{"formula": "α-quartz SiO2(0001) with 9.7 F per nm²", "xc": "HSE06 ΔSCF on r²SCAN+rVV10 geometries", "remark": "its lab check passed, but had no case like this", "binding energy E_b of the 2p3/2 level of interior silicon approximately 5 Å deep (with respect to the vacuum level, aligned to one measured peak) [eV]": 109.76, "binding energy E_b of the 1s level of interior oxygen approximately 5 Å deep (with respect to the vacuum level, aligned to one measured peak) [eV]": 539.00}
{"formula": "clean Si(100)-p(2×2) surface with asymmetric dimers", "case": "surface Si atom (bonded to 3 Si, and to O of the adsorbate; 0.5 Å below the adsorbate-free surface's top heavy atom) beside intact adsorbed EtOH, coverage 0.85 per nm²", "xc": "HSE06 ΔSCF on r²SCAN+rVV10 geometries", "Si 2p3/2 XPS binding energy referred to the vacuum level of the surface before adsorption and calibrated to a single measured peak [eV]": 105.29, "silicon 2p3/2 core-electron binding energy shift (ΔCEBE) from the same level in the substrate [eV]": 1.00}